Computed values

Pr(HSeO3)(SeO3) in Pca21
functional: r2SCAN+rVV10
mean Pr Bader volume: 16.2 Å^3
mean H Bader volume: 1.4 Å^3
mean Se Bader volume: 16.8 Å^3
mean O Bader volume: 14.5 Å^3